Computed values

hexagonal BaMgC2O6 (P6_3/m, no. 176)
functional: r²SCAN
density: 3.80 g/cm³
energy above competing phases: 4 meV/atom
cohesive energy: 5.93 eV/atom
experimental value: BaMgC2O6 (norsethite, R32): density = 3.838 g/cm³ (298 K, X-ray)

monoclinic ordered CuTe0.5Se0.5 (P2_1, no. 4)
functional: r2SCAN+rVV10
density: 6.61 g/cm³
energy above competing phases: 83 meV/atom
cohesive energy: 3.42 eV/atom
states at Fermi level: 0.08 per eV per atom

tetragonal WLi2O4 (I-4, no. 82)
functional: GGA-PBE
density: 4.41 g/cm³
energy above competing phases: 29 meV/atom
cohesive energy: 5.69 eV/atom

monoclinic MoNiCl6 (C2, no. 5)
functional: r2SCAN+U
density: 3.03 g/cm³
energy above competing phases: 3 meV/atom

rhombohedral CsSiCl3 (R3m, no. 160)
functional: r2SCAN+rVV10
density: 2.85 g/cm³
energy above competing phases: 182 meV/atom
cohesive energy: 3.42 eV/atom

tetragonal Si3O4Br2Cl2 (I4_1, no. 80)
functional: r²SCAN
density: 1.95 g/cm³
cohesive energy: 4.95 eV/atom

tetragonal Ni2MnVAs2 (P-4m2, no. 115)
functional: r²SCAN
density: 7.04 g/cm³
energy above competing phases: 68 meV/atom
cohesive energy: 4.21 eV/atom
states at Fermi level: 0.48 per eV per atom

Heusler LuPd2In (Fm-3m)
functional: GGA-PBE
density: 10.96 g/cm³
energy above competing phases: -51 meV/atom
cohesive energy: 4.30 eV/atom
states at Fermi level: 0.47 per eV per atom